DFT results

With PBE, we obtain for a free-standing 2D crystal of HfSe₂ (on the lattice of HfS2) a mean distance to the nearest neighbour of 2.659 Å, a height between the outermost atoms of 3.253 Å and a mean distance from the Se site to its 3 nearest neighbours of 2.659 Å. Calculations on Cd2In [I4/mmm] with PBEsol yield a density of 8.180 g/cm³, a mean distance to the nearest neighbour of 2.873 Å, a lattice constant a of 3.995 Å, a lattice constant c of 8.639 Å and a mean distance from the Cd site to its 14 nearest neighbours of 3.365 Å. With LDA, we obtain for MgGeN₂ [No. 156] (remark: doubtful) a lowest optical phonon at the zone centre (negative if imaginary) of 161.6 cm⁻¹. With PET-OMAD-S (machine-learned potential), we obtain for WMo₂ [No. 12] (-2% biaxial strain in the (001) plane) an energy relative to the unstrained cell of 16.37 meV/atom and a mean in-plane stress, positive in tension of -8.816 GPa. With PBEsol, we obtain for CoAg₂Cu₂ [No. 160] (+0.5% biaxial strain in the (0001) plane) a lattice constant a of 2.698 Å, a lattice constant c of 32.20 Å, a density of 9.860 g/cm³, a mean distance to the nearest neighbour of 2.605 Å, a shortest distance from Cu to its first shell of neighbours of 2.473 Å and a longest distance from Cu to its first shell of neighbours of 2.706 Å. Calculations on SnSi5Ge6 [Pmm2] with AM05 (remark: doubtful: it includes the strain energy of another functional's geometry) yield a formation energy of 0.05 eV per atom. Calculations on SiC [P3m1] (-1.5% biaxial strain in the (0001) plane) with PBE+D3(BJ) yield a calculated band gap of 1.70 eV. Experiment gives unstrained SiC (4H, P63mc) a band gap of 3.27 eV. With r²SCAN, we obtain for GeO₂ [No. 56] (+4.5% biaxial strain in the (001) plane) a mean electron effective mass of 0.37 electron masses. Calculations on GeSiAs₂Cl₂ [No. 25] with r2SCAN+rVV10 yield a calculated band gap of 0.00 eV. With GW (G₀W₀@PBE), we obtain for zinc-blende InP [F-43m] (+1.5% biaxial strain in the (001) plane) a calculated smallest direct gap of 1.020 eV. Experiment gives unstrained InP (zincblende, F-43m) a band gap of 1.42 eV (direct). Calculations on ordered Ga₀.₇₅Al₀.₂₅As [No. 115] (-1% biaxial strain in the (001) plane) with GFN1-xTB (tight binding) yield a volume of 23.2 Å³ per atom. With PBE, we obtain for Sr₂PbTi₃O₉ [No. 123] a volume of 12.3 Å³ per atom. With HSE06@PBE, we obtain for La₂WO₆ [No. 121] a calculated band gap of 5.81 eV. With r2SCAN+rVV10, we obtain for Fe₂RhCo [No. 65] (+1.5% biaxial strain in the (100) plane) a net magnetic moment of 2.23 μB per atom. With r²SCAN, we obtain for Hf₂Nb₂Mo₂C₅ [No. 8] (-0.8% biaxial strain in the (001) plane) a longest distance from Nb to its first shell of neighbours of 2.287 Å and a strain normal to the (001) plane of 0.495 %. Calculations on TiCr₂Ge₆ [No. 21] (-4.5% biaxial strain in the (001) plane) with PBE yield a lattice constant a of 4.610 Å, a lattice constant b of 7.938 Å, a lattice constant c of 6.814 Å, a density of 7.827 g/cm³, a mean distance to the nearest neighbour of 2.595 Å and a shortest distance from Ge to its first shell of neighbours of 2.571 Å.